Simulation summary

a-HfO2 slab with 6.7 surface OH per nm², reaction [C6H6N]* + Hf(OiPr)4 → OiPr* + [C6H6N]Hf(OiPr)3 (Hf(OiPr)4 = tetraisopropoxohafnium) at a full inhibitor layer of aniline (bound by aniline + OH* → C6H6N* + H2O; 4.2 per nm²), supercell area 1.19 nm², p_gas = 10 Pa by transition-state theory on ωB97M-V//r²SCAN+rVV10 (remark: not checked against measurements; one patch of a glass that a learned potential made; the separated products may be too high; with estimated vibrations) => Arrhenius activation energy of desorption of the gaseous product (250 °C) 1.24 eV, log10 of the rate constant of desorption of the gaseous product in s⁻¹ (250 °C) 8.4